First-principles data

- Hf3ZrS5Te3 [Pm]: HISS calculated E_gap (HOMO-LUMO) 0.108 eV
- La2Rh3CuGa4 [P-4m2]: DFT (PBEsol) elastic tensor component C33 154.3 GPa, elastic tensor component C44 26.50 GPa, Poisson's ratio (Hill) 0.450
- NiSn2 [Pnma], (010) slab, film thickness 8.0 Å: r2SCAN+rVV10 electronic density of states near the Fermi level (within about 0.2 eV) 0.548 states/eV per atom
- Co2NiAl [R3m], (11-20) slab, film thickness 6.4 Å: DFT (PBEsol) calculated band gap 0.00 eV
- Cr4InGeC2 [P-6m2], Al_{Ge}, 1 of 4 replaced: DFT-LDA (remark: doubtful: the cells may be in different spin or electronic states, so their differences needn't come from the stated change) total spin moment m_s of the cell 0.080 Bohr magnetons
- PtAuMgAg [P2/m]: r2SCAN meta-GGA mass per unit volume 13.07 g/cm3, mean nearest-neighbour distance 2.779 Å, mean interatomic distance between silver and its 12 nearest neighbouring atoms 2.869 Å, mean interatomic distance between magnesium and its 12 nearest neighbouring atoms 2.869 Å
- AuCuSn2 [P1], Ge_{Sn} (site 3 of 6), 1 of 12 replaced: DFT (PBEsol) substitutional energy 0.44 eV
- Ta2Co3Ru [R-3m]: DFT (PBEsol) mass per unit volume 13.68 g/cm3, mean nearest-neighbour distance 2.515 Å, unit cell dimension a 4.739 Å, c 11.97 Å, mean interatomic distance between cobalt and its 6 nearest neighbouring atoms 2.386 Å, mean interatomic distance between ruthenium and its 6 nearest neighbouring atoms 2.419 Å